[r2SCAN+rVV10] CaPdAs in Pnma: density ρ = 6.31 g/cc, energy above the convex hull of competing phases = -25 meV atom⁻¹, crystal binding energy relative to isolated atoms = 4.29 eV per atom, DOS at the Fermi level = 0.46 per eV per atom
[r2SCANh] TlCuZn14S16 in No. 8: density ρ = 4.42 g/cc
[r2SCAN+rVV10] Ba2NiScGeO3 in No. 129: density ρ = 5.88 g/cc, energy above the convex hull of competing phases = -22 meV atom⁻¹, crystal binding energy relative to isolated atoms = 5.79 eV per atom, DOS at the Fermi level = 0.15 per eV per atom
[r2SCAN+U] Li9NiCo5Si5O20 in No. 7: density ρ = 3.55 g/cc, energy above the convex hull of competing phases = 38 meV atom⁻¹